Compound	System	Theory	Remark	Result
reaction Ru(PhEt)(chd)* + O* → Ru(cyclo[C(CH2CH2)CHCHCHCHCH])(chd)* + OH* on Ru(10-15)	PhEt: ethylbenzene, chd: 1,3-cyclohexadiene	harmonic transition-state theory on optB88-vdW//rev-vdW-DF2	the same calculation in rev-vdW-DF2 missed its lab check on barriers; a bond is so stretched that an adsorbate may be little more than its pieces; the barrier may be far too high, as the path may not begin at the reactant's lowest pose	log10 of the site-normalized forward rate constant in s⁻¹ at unit coverages, 200 °C -7.2; log10 of the site-normalized forward rate constant in s⁻¹ at unit coverages, 300 °C -3.9; log10 of the site-normalized forward rate constant in s⁻¹ at unit coverages, 400 °C -1.5; log10(k_rev/s⁻¹) at 300 °C, per site at unit coverages -0.3
NiCl2* + Si* -> NiCl* + SiCl* step on the Si-terminated NiSi2(111) slab	-	harmonic transition-state theory on r2SCAN+rVV10//rev-vdW-DF2	the same calculation in rev-vdW-DF2 missed its lab check on barriers; the path may rise further; the barrier may be too low, as DFT didn't follow the whole path; a lower minimum lies just before the saddle; only an estimate, as no saddle converged	log10 of the site-normalized forward rate constant in s⁻¹ at unit coverages, 200 °C 11.5; log10 of the site-normalized forward rate constant in s⁻¹ at unit coverages, 300 °C 11.7; log10 of the site-normalized forward rate constant in s⁻¹ at unit coverages, 400 °C 11.8
the reaction SiBr2N(CH3)2* → N(CH3)2* + SiBr2* on Si-terminated tetragonal MoSi2(112)	-	harmonic transition-state theory on optB88-vdW//rev-vdW-DF2	the same calculation in rev-vdW-DF2 missed its lab check on barriers	log10 of the forward rate constant in s⁻¹ at 200 °C 10.9; log10 of the forward rate constant in s⁻¹ at 300 °C 11.3; log10 of the forward rate constant in s⁻¹ at 400 °C 11.6; log10(k_rev/s⁻¹) at 300 °C, per site at unit coverages 10.3
step in which adsorbed MoO2F2 and adsorbed H react to give adsorbed MoO2F and adsorbed HF on Mo(110)	-	harmonic transition-state theory on optB88-vdW//rev-vdW-DF2	the same calculation in rev-vdW-DF2 missed its lab check on barriers; only an estimate, as no saddle converged	log10 of the site-normalized forward rate constant in s⁻¹ at unit coverages, 200 °C -5.5; log10 of the site-normalized forward rate constant in s⁻¹ at unit coverages, 300 °C -1.9; log10 of the site-normalized forward rate constant in s⁻¹ at unit coverages, 400 °C 0.6; log10(k_rev/s⁻¹) at 300 °C, per site at unit coverages 9.2
reaction Al(acac)(CH3)2* → Al(CH3)2* + acac* on Al-terminated RuAl(100)	acac: acetylacetonate	harmonic transition-state theory on rev-vdW-DF2	this method missed its lab check on barriers; DFT didn't follow the whole path	log10 of the forward rate constant in s⁻¹ at 200 °C -7.3; log10 of the forward rate constant in s⁻¹ at 300 °C -3.4; log10 of the forward rate constant in s⁻¹ at 400 °C -0.7; log10(k_rev/s⁻¹) at 300 °C, per site at unit coverages 10.0; log10 of the reaction probability per incident gas molecule at 300 °C -0.8
dissociation of adsorbed NH into adsorbed H and N on Si-terminated TaSi2(10-12)	-	harmonic transition-state theory on r2SCAN+rVV10//rev-vdW-DF2	the same calculation in rev-vdW-DF2 missed its lab check on barriers; the surface itself rearranges	log10 of the forward rate constant in s⁻¹ at 200 °C -1.9; log10 of the forward rate constant in s⁻¹ at 300 °C 0.7; log10 of the forward rate constant in s⁻¹ at 400 °C 2.6; log10(k_rev/s⁻¹) at 300 °C, per site at unit coverages 1.7
PF2* dissociation to PF* and F* on NiSi(010) with mixed Ni/Si termination (indexed with b < a < c)	-	harmonic transition-state theory on rev-vdW-DF2	this method missed its lab check on barriers	log10 of the forward rate constant in s⁻¹ at 200 °C 10.9; log10 of the forward rate constant in s⁻¹ at 300 °C 11.2; log10 of the forward rate constant in s⁻¹ at 400 °C 11.4; log10(k_rev/s⁻¹) at 300 °C, per site at unit coverages -0.3
Mo(HCl)(NH)Cl3* dissociation to Mo(NH)Cl3* + HCl* on β-Mo2N(001) (Mo/N termination)	-	harmonic transition-state theory on optB88-vdW//rev-vdW-DF2	the same calculation in rev-vdW-DF2 missed its lab check on barriers; only an estimate, as no saddle converged	log10 of the forward rate constant in s⁻¹ at 200 °C 9.0; log10 of the forward rate constant in s⁻¹ at 300 °C 9.7; log10 of the forward rate constant in s⁻¹ at 400 °C 10.1
reaction Co(EtCp)* + H* → Co* + EtCpH* on Al/Co-terminated CoAl(110)	EtCpH: 1-ethylcyclopentadiene	harmonic transition-state theory on r2SCAN+rVV10//rev-vdW-DF2	the same calculation in rev-vdW-DF2 missed its lab check on barriers; the energy of spin polarization is rev-vdW-DF2's; may be too high, as its change with spin is borrowed; the saddle is only one stage's, and another may be higher; DFT didn't follow the whole path; the slab's lower magnetic state isn't used	log10 of the site-normalized forward rate constant in s⁻¹ at unit coverages, 200 °C -12.4; log10 of the site-normalized forward rate constant in s⁻¹ at unit coverages, 300 °C -8.3; log10 of the site-normalized forward rate constant in s⁻¹ at unit coverages, 400 °C -5.4
step in which adsorbed Ir(CH2CHCH2)(CO)3 and adsorbed H react to give adsorbed Ir(CO)3 and adsorbed CH3CHCH2 on Ir(111)	-	harmonic transition-state theory on optB88-vdW//rev-vdW-DF2	the same calculation in rev-vdW-DF2 missed its lab check on barriers; a bond is so stretched that an adsorbate may be little more than its pieces; a ligand is bound by another atom than usual; the saddle is only one stage's, and another may be higher; a lower path, on which other bonds change too, may exist; the barrier may be far too high, as the path may not begin at the reactant's lowest pose; DFT didn't follow the whole path	log10 of the site-normalized forward rate constant in s⁻¹ at unit coverages, 200 °C -3.4; log10 of the site-normalized forward rate constant in s⁻¹ at unit coverages, 300 °C -0.1; log10 of the site-normalized forward rate constant in s⁻¹ at unit coverages, 400 °C 2.1
the reaction SiHCl* → SiH* + Cl* on Si-terminated CoSi2(111)	-	harmonic transition-state theory on r2SCAN+rVV10//rev-vdW-DF2	the same calculation in rev-vdW-DF2 missed its lab check on barriers; the barrier may be too low, as DFT didn't follow the whole path	log10 of the forward rate constant in s⁻¹ at 200 °C 4.0; log10 of the forward rate constant in s⁻¹ at 300 °C 5.5; log10 of the forward rate constant in s⁻¹ at 400 °C 6.6; log10(k_rev/s⁻¹) at 300 °C, per site at unit coverages 4.4
surface step RuH(PF3)3(ads) → Ru(PF3)3(ads) + H(ads) on CsCl-structured RuSi(110) with mixed Ru/Si termination	-	harmonic transition-state theory on r2SCAN+rVV10//rev-vdW-DF2	the same calculation in rev-vdW-DF2 missed its lab check on barriers	log10 of the forward rate constant in s⁻¹ at 200 °C 3.0; log10 of the forward rate constant in s⁻¹ at 300 °C 4.9; log10 of the forward rate constant in s⁻¹ at 400 °C 6.3; log10(k_rev/s⁻¹) at 300 °C, per site at unit coverages 5.1
surface reaction Al(C2H5)3Br* + ScBr2* ⟶ Al(C2H5)2Br* + Sc(C2H5)Br2* on the Al/Sc-terminated Al3Sc(111) slab	-	harmonic transition-state theory on r2SCAN+rVV10//rev-vdW-DF2	the same calculation in rev-vdW-DF2 missed its lab check on barriers; the saddle is only one stage's, and another may be higher; DFT didn't follow the whole path	log10 of the site-normalized forward rate constant in s⁻¹ at unit coverages, 200 °C 8.5; log10 of the site-normalized forward rate constant in s⁻¹ at unit coverages, 300 °C 9.0; log10 of the site-normalized forward rate constant in s⁻¹ at unit coverages, 400 °C 9.5; log10(k_rev/s⁻¹) at 300 °C, per site at unit coverages 2.1
the reaction TiCl4* + Si* → TiCl3* + SiCl* on Si-terminated C49-TiSi2(021) (axes a < c < b)	-	harmonic transition-state theory on RPBE//rev-vdW-DF2	the barrier may be too low, as DFT didn't follow the whole path; DFT didn't follow the whole path	log10 of the site-normalized forward rate constant in s⁻¹ at unit coverages, 200 °C 3.9; log10 of the site-normalized forward rate constant in s⁻¹ at unit coverages, 300 °C 5.2; log10 of the site-normalized forward rate constant in s⁻¹ at unit coverages, 400 °C 6.1
elementary step Al(N(CH3)2)F2* ⟶ AlF2* + N(CH3)2* on Al/Ni-terminated NiAl(110)	-	harmonic transition-state theory on rev-vdW-DF2	this method missed its lab check on barriers	log10 of the forward rate constant in s⁻¹ at 200 °C 3.6; log10 of the forward rate constant in s⁻¹ at 300 °C 5.4; log10 of the forward rate constant in s⁻¹ at 400 °C 6.6; log10(k_rev/s⁻¹) at 300 °C, per site at unit coverages 11.6; log10 of the reaction probability per incident gas molecule at 300 °C 0.0
BH* + * → B* + H* on Rh(111), with * a surface site	-	harmonic transition-state theory on optB88-vdW//rev-vdW-DF2	the same calculation in rev-vdW-DF2 missed its lab check on barriers	log10 of the forward rate constant in s⁻¹ at 200 °C 7.5; log10 of the forward rate constant in s⁻¹ at 300 °C 8.5; log10 of the forward rate constant in s⁻¹ at 400 °C 9.2; log10(k_rev/s⁻¹) at 300 °C, per site at unit coverages 10.5
reaction Cu(iPr-amd)* → Cu* + iPr-amd* on Al-terminated θ-CuAl2(001) precovered with 15.9 Al per nm²	1.83 nm² cell, iPr-amd: N,N'-diisopropylacetamidinate	harmonic transition-state theory on RPBE//rev-vdW-DF2	the barrier may be too high, as the path starts above the reactants' lowest state; the saddle has no imaginary mode on a rigid slab; may be too fast, as any rise to the separated fragments isn't counted	log10 of the forward rate constant in s⁻¹ at 200 °C 10.3; log10 of the forward rate constant in s⁻¹ at 300 °C 10.9; log10 of the forward rate constant in s⁻¹ at 400 °C 11.2; log10 of the reaction probability per incident gas molecule at 300 °C 0.0
Al(CH3)3Cl* → Al(CH3)2Cl* + CH3* step on the Al-terminated (110) facet of γ-TiAl	-	harmonic transition-state theory on r2SCAN+rVV10//rev-vdW-DF2	the same calculation in rev-vdW-DF2 missed its lab check on barriers; the slab's lower magnetic state isn't used	log10 of the forward rate constant in s⁻¹ at 200 °C 8.7; log10 of the forward rate constant in s⁻¹ at 300 °C 9.3; log10 of the forward rate constant in s⁻¹ at 400 °C 9.7; log10(k_rev/s⁻¹) at 300 °C, per site at unit coverages 4.3
CH3C* dissociation into CH3* and C* on the N/Ti-terminated TiN(100) surface	-	harmonic transition-state theory on r2SCAN+rVV10//rev-vdW-DF2	the same calculation in rev-vdW-DF2 missed its lab check on barriers	log10 of the forward rate constant in s⁻¹ at 200 °C -3.6; log10 of the forward rate constant in s⁻¹ at 300 °C -0.6; log10 of the forward rate constant in s⁻¹ at 400 °C 1.5; log10(k_rev/s⁻¹) at 300 °C, per site at unit coverages 3.6
CHOH* fragmentation step giving CH* + OH* on a RhAl(110) slab with an Al/Rh mixed termination	-	harmonic transition-state theory on RPBE//rev-vdW-DF2	-	log10 of the forward rate constant in s⁻¹ at 200 °C 8.4; log10 of the forward rate constant in s⁻¹ at 300 °C 9.1; log10 of the forward rate constant in s⁻¹ at 400 °C 9.7; log10(k_rev/s⁻¹) at 300 °C, per site at unit coverages 7.0
Cu(111): N2H4* → 2 NH2*	-	harmonic transition-state theory on rev-vdW-DF2	this method missed its lab check on barriers	log10 of the forward rate constant in s⁻¹ at 200 °C 5.5; log10 of the forward rate constant in s⁻¹ at 300 °C 6.9; log10 of the forward rate constant in s⁻¹ at 400 °C 7.8; log10(k_rev/s⁻¹) at 300 °C, per site at unit coverages -1.2; log10 of the reaction probability per incident gas molecule at 300 °C -2.4
SiH2Br(ads) → SiHBr(ads) + H(ads) on Si-terminated NbSi2(10-12)	-	harmonic transition-state theory on r2SCAN+rVV10//rev-vdW-DF2	the same calculation in rev-vdW-DF2 missed its lab check on barriers; further bonds break past the saddle	log10 of the forward rate constant in s⁻¹ at 200 °C 13.0; log10 of the forward rate constant in s⁻¹ at 300 °C 13.1; log10 of the forward rate constant in s⁻¹ at 400 °C 13.1; log10(k_rev/s⁻¹) at 300 °C, per site at unit coverages 9.2
elementary step Al(N(CH3)2)3Br* → Al(N(CH3)2)2Br* + N(CH3)2* over the Al-terminated (110) surface of Al3Ta	-	harmonic transition-state theory on r2SCAN+rVV10//rev-vdW-DF2	the same calculation in rev-vdW-DF2 missed its lab check on barriers; the barrier may be too low, as DFT didn't follow the whole path	log10 of the forward rate constant in s⁻¹ at 200 °C 10.1; log10 of the forward rate constant in s⁻¹ at 300 °C 10.5; log10 of the forward rate constant in s⁻¹ at 400 °C 10.9; log10(k_rev/s⁻¹) at 300 °C, per site at unit coverages 0.0
reaction CHNH(a) → HCN(a) + H(a) on RhSi(011) in the MnP structure with Si termination (axes b < a < c)	-	harmonic transition-state theory on r2SCAN+rVV10//rev-vdW-DF2	the same calculation in rev-vdW-DF2 missed its lab check on barriers	log10 of the forward rate constant in s⁻¹ at 200 °C -1.4; log10 of the forward rate constant in s⁻¹ at 300 °C 1.1; log10 of the forward rate constant in s⁻¹ at 400 °C 2.9; log10(k_rev/s⁻¹) at 300 °C, per site at unit coverages 5.0
SiClN(CH3)2(ads) → SiN(CH3)2(ads) + Cl(ads) on Si-terminated Mo5Si3(110)	-	harmonic transition-state theory on r2SCAN+rVV10//rev-vdW-DF2	the same calculation in rev-vdW-DF2 missed its lab check on barriers	log10 of the forward rate constant in s⁻¹ at 200 °C 6.4; log10 of the forward rate constant in s⁻¹ at 300 °C 7.5; log10 of the forward rate constant in s⁻¹ at 400 °C 8.3; log10(k_rev/s⁻¹) at 300 °C, per site at unit coverages 2.7
reaction Ti(N(CH3)2)3(Cp)* → Ti(cyclo[CCHCHCHCH])(N(CH3)2)3* + H* on Si-terminated TiSi(210) (axes b < c < a)	-	harmonic transition-state theory on RPBE//rev-vdW-DF2	the barrier may be too low, as DFT didn't follow the whole path; the reactant is unbound in this method, so this means little	log10 of the forward rate constant in s⁻¹ at 200 °C 0.2; log10 of the forward rate constant in s⁻¹ at 300 °C 2.3; log10 of the forward rate constant in s⁻¹ at 400 °C 3.9
Ta(NH2)F3* → Ta(NH)F3* + H* on the N-terminated ε-TaN(10-11) surface	-	harmonic transition-state theory on RPBE//rev-vdW-DF2	-	log10 of the forward rate constant in s⁻¹ at 200 °C 0.1; log10 of the forward rate constant in s⁻¹ at 300 °C 2.4; log10 of the forward rate constant in s⁻¹ at 400 °C 4.0; log10(k_rev/s⁻¹) at 300 °C, per site at unit coverages -8.5